Calculated properties

tetragonal ThGaSi (I4̄m2) by PBEsol → bulk modulus 109 GPa
tetragonal CsHgF₃ (P4/mmm), neutral H in an interstitial position, 30-atom supercell at +2% (001) epitaxial strain by PBE (remark: doubtful) → largest spin moment on one atom 0.695 μB
orthorhombic Ga₂AlAs₃ (Imm2), (0 1 0) slab, slab thickness = 18.1 Å by PBEsol → surface energy 0.67 J/m2
Sn2SiGe3 (Cm) by SevenNet-l3i5 (machine-learned potential) → shear modulus (Hill average) 22.02 GPa, Young's modulus (Hill average) 58.63 GPa, Poisson's ratio (Hill average) 0.331, Vickers hardness (empirical estimate) 3.326 GPa, longitudinal speed of sound in a polycrystal 4.158 km/s, transverse speed of sound in a polycrystal 2.090 km/s